DFT results

Within r²SCAN, neutral antisite gold on the copper sublattice (AuCu) in L12 AuCu$_3$ (Pm$\bar{3}$m, #221) (32-atom simulation cell) is found to have a near-Fermi-level density of states (DOS, window half-width ≈ 0.4 eV) of 0.280 states/eV per atom.
Within PBEsol, a neutral Mo vacancy (12-fold site) in Mo3B2 (P4/mbm) (30-atom cell) is found to have a near-Fermi-level density of states (DOS, window half-width ≈ 0.4 eV) of 0.516 states/eV per atom.
The neutral nitrogen self-interstitial ($\mathrm{N_{i}}$) in MoNbN$_2$ (Pmm2, #25) (32-atom simulation cell) was studied in PBEsol, where its near-Fermi-level density of states (DOS, window half-width ≈ 0.4 eV) equals 0.349 states/eV per atom.
Silicon-site arsenic (AsSi) in ordered Si$_{0.5}$Ge$_{0.5}$ (Iba2, #45) (x_As = 25%) was studied in PBE, where its near-Fermi-level density of states (DOS, window half-width ≈ 0.4 eV) equals 0.299 states/eV per atom.
Within LDA, lautite (CuAsS) is found to have a near-Fermi-level density of states (DOS, window half-width ≈ 0.4 eV) of 0.079 states/eV per atom.
As substituting for Te (next to 3 Sn) in ZrSn3Te8 (R-3m) (6.25% As) was studied in PBE, where its near-Fermi-level density of states (DOS, window half-width ≈ 0.4 eV) equals 0.636 states/eV per atom.
Within r2SCAN+rVV10, a neutral zirconium vacancy (VZr) (next to 6 Ti and 6 Zr) in ordered Zr$_{0.4}$Ti$_{0.6}$ (Cm, #8) (30-atom simulation cell) is found to have a near-Fermi-level density of states (DOS, window half-width ≈ 0.4 eV) of 1.178 states/eV per atom.
face-centered cubic gold was studied in PBE, where its near-Fermi-level density of states (DOS, window half-width ≈ 0.4 eV) equals 0.298 states/eV per atom, its polycrystalline shear modulus in the Voigt-Reuss-Hill approximation equals 13.17 GPa, its VRH Young's modulus equals 38.18 GPa, its single-crystal elastic constant C11 equals 130.4 GPa, its single-crystal elastic constant C12 equals 124.0 GPa and its single-crystal elastic constant C44 equals 30.16 GPa. When Au (Fm-3m) is measured, the shear modulus is 27.8 GPa (298 K), the Young's modulus is 78 GPa (fcc), the C11 is 186 GPa (fcc), the C12 is 163 GPa (fcc, 298 K) and the C44 is 42 GPa (fcc).
TaWMo2Se8 (Pmm2) was studied in GFN1-xTB (tight binding), where its near-Fermi-level density of states (DOS, window half-width ≈ 0.4 eV) equals 0.311 states/eV per atom.
Within PBE, Li substituting for Cu in La2CuO4 (Cmce) (1 in 4) is found to have a near-Fermi-level density of states (DOS, window half-width ≈ 0.4 eV) of 0.120 states/eV per atom.
yttrium dialuminide (Fd$\bar{3}$m, #227) was studied in PBEsol+SOC, where its near-Fermi-level density of states (DOS, window half-width ≈ 0.4 eV) equals 0.525 states/eV per atom.
Within r²SCAN, Mg3Au (P63/mmc) (under -0.8% of biaxial strain in the (0001) plane) is found to have a near-Fermi-level density of states (DOS, window half-width ≈ 0.4 eV) of 0.284 states/eV per atom.